Simulation summary

optB88-vdW predicts that CO₂ in C2 (under biaxial strain of -3% in the (001) plane, other dimensions fixed) has an E_strained − E_unstrained of 17.89 meV atom⁻¹ and a mean in-plane stress (negative in compression) of -10.73 GPa. rVV10 predicts that Hf₂S₂Se₄Sn in P3m1 (+1.5% (0001) biaxial strain) has an E_strained − E_unstrained of 4.553 meV atom⁻¹ and a mean in-plane stress (negative in compression) of 1.889 GPa. PET-OMAD-S (machine-learned potential) gives AlAs₂In₃Sb₂ in Pmm2 (uniaxial [010] strain of +3%) an E_strained − E_unstrained of 4.787 meV atom⁻¹ and an axial stress under uniaxial loading (tensile positive) of 1.720 GPa. rVV10 predicts that bismuthinite (Bi₂S₃) (shear strain of +1.2% between the [010] and [100] directions) has an E_strained − E_unstrained of 0.064 meV atom⁻¹ and a shear stress σ_s of 0.066 GPa. DFT-r2SCAN gives FeSi in Pm-3m (+2% (110) biaxial strain) an E_strained − E_unstrained of 10.91 meV atom⁻¹ and a mean in-plane stress (negative in compression) of 8.329 GPa. DFT-r2SCAN predicts that Heusler TiFe2Sn in Fm-3m (+5.4% shear strain between [001] and [110]) has an E_strained − E_unstrained of 15.94 meV atom⁻¹ and a shear stress σ_s of 7.040 GPa. PET-MAD-S 1.6 (machine-learned potential) predicts that C₃GeSi₄ in P-43m (-0.8% (001) biaxial strain) has an E_strained − E_unstrained of 1.769 meV atom⁻¹ and a mean in-plane stress (negative in compression) of -2.764 GPa. LAK predicts that rock-salt NSc (-3% (110) biaxial strain) has an E_strained − E_unstrained of 35.88 meV atom⁻¹ and a mean in-plane stress (negative in compression) of -16.87 GPa. TM gives Mg2AgGaTe4 in I-42m (+3% uniaxial strain along [001]) an E_strained − E_unstrained of 1.707 meV atom⁻¹ and an axial stress under uniaxial loading (tensile positive) of 0.701 GPa. Stillinger-Weber (force field) predicts that CdS₄Se₂Zn₅ in P3m1 (shear strain of +2.25% between the [11-20] and [1-100] directions) has an E_strained − E_unstrained of 1.108 meV atom⁻¹ and a shear stress σ_s of 0.738 GPa. PET-OMAD-S (machine-learned potential) predicts that Ba₂Ga₂NbO₁₀Ta in P-1 (under biaxial strain of +2.4% in the (001) plane, other dimensions fixed) has an E_strained − E_unstrained of 12.72 meV atom⁻¹ and a mean in-plane stress (negative in compression) of 5.790 GPa. PET-MAD-S 1.6 (machine-learned potential) gives GeSi3 in P-6m2 (-2% biaxial strain in the (0001) plane) an E_strained − E_unstrained of 10.88 meV atom⁻¹ and a mean in-plane stress (negative in compression) of -4.353 GPa. DFT-r2SCAN predicts that BeHgS₄Zn₂ in R3m (uniaxial [1-100] strain of -1.5%) has an E_strained − E_unstrained of 1.086 meV atom⁻¹ and an axial stress under uniaxial loading (tensile positive) of -1.179 GPa. PET-OMat-S (machine-learned potential) predicts that WCo3Al2 in P4/mmm (+0.75% biaxial strain in the (001) plane) has an E_strained − E_unstrained of 1.308 meV atom⁻¹ and a mean in-plane stress (negative in compression) of 2.267 GPa. PBEsol+D3(BJ) predicts that HgK₂Se₄Sn in I-42m (under biaxial strain of +3% in the (001) plane, other dimensions fixed) has an E_strained − E_unstrained of 8.112 meV atom⁻¹ and a mean in-plane stress (negative in compression) of 1.670 GPa. DFT (LDA) gives Se₂Te in C2 (-0.75% (010) biaxial strain) (remark: doubtful: it relaxed to a cell whose proportions differ from the given one's by over 8%) an E_strained − E_unstrained of 0.971 meV atom⁻¹ and a mean in-plane stress (negative in compression) of -0.773 GPa. MACE-MPA-0 (machine-learned potential) gives Ag₂Cl₆InNa in R3 (-3% (0001) biaxial strain) an E_strained − E_unstrained of 5.972 meV atom⁻¹ and a mean in-plane stress (negative in compression) of -1.226 GPa. DFT-PBEsol gives monoclinic HfO₂ (+1% (010) biaxial strain) an E_strained − E_unstrained of 1.779 meV atom⁻¹ and a mean in-plane stress (negative in compression) of 2.803 GPa. DFT-PBEsol gives Al₂BaBi₂O₇ in R32 (under biaxial strain of +1.5% in the (0001) plane, other dimensions fixed) an E_strained − E_unstrained of 3.713 meV atom⁻¹ and a mean in-plane stress (negative in compression) of 2.196 GPa. optB86b-vdW predicts that CdCN2 in R-3m (+1.5% uniaxial strain along [11-20], other dimensions held) has an E_strained − E_unstrained of 0.727 meV atom⁻¹ and an axial stress under uniaxial loading (tensile positive) of 1.672 GPa. PET-OMat-S (machine-learned potential) predicts that In7P2As2Sb3 in R3m (-1.2% uniaxial strain along [0001]) has an E_strained − E_unstrained of 1.102 meV atom⁻¹ and an axial stress under uniaxial loading (tensile positive) of -0.919 GPa. DFT-r2SCAN gives C₄Si₃Ti in P3m1 (uniaxial [1-100] strain of +1.6%) an E_strained − E_unstrained of 3.394 meV atom⁻¹ and an axial stress under uniaxial loading (tensile positive) of 6.271 GPa. SevenNet-0 (machine-learned potential) gives HfMg₂O₆Ti in R3 (uniaxial ε_[0001] = +1.5%, ε_⊥ = 0) an E_strained − E_unstrained of 1.929 meV atom⁻¹ and an axial stress under uniaxial loading (tensile positive) of 3.696 GPa. DFT-r2SCAN gives NOP in I2₁2₁2₁ (+1% (010) biaxial strain) an E_strained − E_unstrained of 1.075 meV atom⁻¹ and a mean in-plane stress (negative in compression) of 1.986 GPa. DFT-r2SCAN gives stannite Cu₂GeHgS₄ in I-42m (-0.5% (110) biaxial strain) an E_strained − E_unstrained of 0.419 meV atom⁻¹ and a mean in-plane stress (negative in compression) of -0.680 GPa. PET-OMat-S (machine-learned potential) predicts that wurtzite ZnO in P63mc (+1.5% shear strain between [1-100] and [11-20]) has an E_strained − E_unstrained of 0.371 meV atom⁻¹ and a shear stress σ_s of 0.634 GPa. DFT-r2SCAN gives rock-salt MgSe in Fm-3m (under biaxial strain of -3% in the (001) plane, other dimensions fixed) an E_strained − E_unstrained of 21.13 meV atom⁻¹ and a mean in-plane stress (negative in compression) of -5.974 GPa. MACE-MPA-0+D3(BJ) (machine-learned potential) predicts that InN₄ScY₂ in Pmm2 (uniaxial [001] strain of -2.4%) has an E_strained − E_unstrained of 7.754 meV atom⁻¹ and an axial stress under uniaxial loading (tensile positive) of -7.835 GPa. DFT-r2SCAN predicts that O₃Pb₂ in P2₁/c (uniaxial ε_[100] = +3%, ε_⊥ = 0) has an E_strained − E_unstrained of 5.897 meV atom⁻¹ and an axial stress under uniaxial loading (tensile positive) of 3.892 GPa. DFT (LDA) gives Li₇O₆Ta in R3 (+1.2% (0001) biaxial strain) an E_strained − E_unstrained of 1.465 meV atom⁻¹ and a mean in-plane stress (negative in compression) of 2.157 GPa. vdW-DF gives Hf₂S₄Se₂Sn in P-3m1 (shear strain of +5.4% between the [0001] and [1-100] directions) an E_strained − E_unstrained of 0.939 meV atom⁻¹ and a shear stress σ_s of 0.203 GPa. DFT-PBEsol gives Cu₂S₃Sn in Cc (uniaxial [001] strain of -0.5%) an E_strained − E_unstrained of 0.121 meV atom⁻¹ and an axial stress under uniaxial loading (tensile positive) of -0.398 GPa.